Q: What does Boltzmann equation in r2SCAN give for Al5O6(BO3) [Cmc2_1, No. 36]?
A: The ratio of coherence conductivity κc to total lattice thermal conductivity κL at room temperature (BTE with the r2SCAN functional) is 7.62 %, the max/min LTC anisotropy at room temperature (DFT-r2SCAN + BTE) is 1.63, the lattice thermal conductivity along the least conductive direction at room temperature (BTE, r2SCAN) is 6.95 W/mK, the r2SCAN BTE mode-averaged phonon linewidth normalized by frequency at room temperature is 1.14 %, the directionally averaged lattice thermal conductivity κL at room temperature from the r2SCAN phonon BTE is 9.27 W/mK and the average lattice thermal conductivity at room temperature for a grain size of 20 nm (r2SCAN) is 3.6 W/mK.
When Al5O6(BO3) (Cmc21) is measured, the thermal conductivity is 4.96 W/(m K) (ceramic, 298 K, 99% dense).

Q: What does Boltzmann equation in r2SCAN+rVV10 give for Ga4SnSb2Te [I-42m, No. 121]?
A: The ratio of coherence conductivity κc to total lattice thermal conductivity κL at room temperature (BTE with the r2SCAN functional) is 1.08 %, the max/min LTC anisotropy at room temperature (DFT-r2SCAN + BTE) is 1.10, the lattice thermal conductivity along the least conductive direction at room temperature (BTE, r2SCAN) is 13.46 W/mK, the r2SCAN BTE mode-averaged phonon linewidth normalized by frequency at room temperature is 0.75 % and the directionally averaged lattice thermal conductivity κL at room temperature from the r2SCAN phonon BTE is 14.34 W/mK.

Task: estimate the Boltzmann equation in r2SCAN+rVV10 result for InS (indium monosulfide) [P6_3/mmc, No. 194].
Answer: ratio of coherence conductivity κc to total lattice thermal conductivity κL at room temperature (BTE with the r2SCAN functional) 0.36 %, r2SCAN+rVV10 anisotropy ratio (max/min) of the lattice thermal conductivity at room temperature 6.9, lattice thermal conductivity along the least conductive direction at room temperature (BTE, r2SCAN) 2.08 W/mK, mode-averaged phonon linewidth normalized by frequency at room temperature in r2SCAN with van der Waals corrections 0.7 % and directionally averaged lattice thermal conductivity κL at room temperature from the r2SCAN phonon BTE 10.22 W/mK

Q: What does Boltzmann equation in r2SCAN+rVV10 give for SrPbO2 [P21/m]?
A: The ratio of coherence conductivity κc to total lattice thermal conductivity κL at room temperature (BTE with the r2SCAN functional) is 3.78 %, the max/min LTC anisotropy at room temperature (DFT-r2SCAN + BTE) is 7.42, the lattice thermal conductivity along the least conductive direction at room temperature (dispersion-corrected r2SCAN) is 1.15 W/mK, the mode-averaged phonon linewidth normalized by frequency at room temperature in r2SCAN with van der Waals corrections is 3.0 % and the directionally averaged lattice thermal conductivity κL at room temperature from the r2SCAN phonon BTE is 4.51 W/mK.

Task: estimate the Boltzmann equation in r2SCAN+rVV10 result for CaBi2Te4 [R-3m].
Answer: ratio of coherence conductivity κc to total lattice thermal conductivity κL at room temperature (BTE with the r2SCAN functional) 4.49 %, max/min LTC anisotropy at room temperature (DFT-r2SCAN + BTE) 3.24, lattice thermal conductivity along the least conductive direction at room temperature (BTE, r2SCAN) 0.84 W/mK, r2SCAN BTE mode-averaged phonon linewidth normalized by frequency at room temperature 1.63 % and directionally averaged lattice thermal conductivity κL at room temperature from the r2SCAN phonon BTE 2.10 W/mK

Task: estimate the Boltzmann equation in r2SCAN result for Mg2InAsN4 [Pmn2_1, No. 31].
Answer: ratio of coherence conductivity κc to total lattice thermal conductivity κL at room temperature (BTE with the r2SCAN functional) 0.42 %, max/min LTC anisotropy at room temperature (DFT-r2SCAN + BTE) 1.32, lattice thermal conductivity along the least conductive direction at room temperature (BTE, r2SCAN) 30.67 W/mK, r2SCAN BTE mode-averaged phonon linewidth normalized by frequency at room temperature 0.55 % and Tr(κL)/3 (r2SCAN, T = 300 K) 37.0 W/mK

Q: What does Boltzmann equation in r2SCAN+rVV10 give for SrPb2O3 [Pnma]?
A: The ratio of coherence conductivity κc to total lattice thermal conductivity κL at room temperature (BTE with the r2SCAN functional) is 4.14 %, the max/min LTC anisotropy at room temperature (DFT-r2SCAN + BTE) is 5.77, the lattice thermal conductivity along the least conductive direction at room temperature (BTE, r2SCAN) is 1.09 W/mK, the r2SCAN BTE mode-averaged phonon linewidth normalized by frequency at room temperature is 3.01 % and the r²SCAN+rVV10 κl,avg at room temperature is 3.48 W/mK.

Q: What does Boltzmann equation in r2SCAN give for ordered Y2Se0.5S2.5 [C2/m, No. 12]?
A: The ratio of coherence conductivity κc to total lattice thermal conductivity κL at room temperature (BTE with the r2SCAN functional) is 3.00 %, the max/min LTC anisotropy at room temperature (DFT-r2SCAN + BTE) is 4.45, the lattice thermal conductivity along the least conductive direction at room temperature (BTE, r2SCAN) is 1.49 W/mK, the r2SCAN BTE mode-averaged phonon linewidth normalized by frequency at room temperature is 1.30 % and the Tr(κL)/3 (r2SCAN, T = 300 K) is 3.87 W/mK.